First-principles data

| Compound | Functional | Result |
|---|---|---|
| NV⁻ in 3C-SiC with side C and back Ge+Ge at (+0.5, +0.5, 0)% strain | VASP (PBE) | axial zero-field splitting 1380 MHz; E (ZFS) 576 MHz; a_iso(¹³C) at C1 48.4 MHz |
| NV⁻ in diamond with cap Si+Si and back Ge at (−0.8, −0.8, 0)% strain | Our DFT code (PBE, 216 sites) | axial zero-field splitting 1722 MHz |
| 3C-SiC:VV⁰ [side: Ge, back: Sn, strain (%): (+1.5, −2, +1)] | VASP (PBE) | axial zero-field splitting 1726 MHz; E (ZFS) 139 MHz |